Simulation summary

Ba5Ti4O13 in #42 by PBEsol (remark: the same calculation in r2SCAN+rVV10 missed its lab check; functionals disagree over twofold along one direction; the cell is polar, so this may be a frozen ferroelectric's response) -> static dielectric constant κ (at 0 K) 53